Computed values

PbSnSe2, nanosheet, bilayer, 180° twist, Pb on top of Sn by r2SCAN+rVV10 (remark: doubtful) -> WF 5.45 eV
Ni3GeTe2, nanosheet, two monolayers in the same orientation, tellurium above tellurium by HSE06+D3(BJ) -> WF 4.46 eV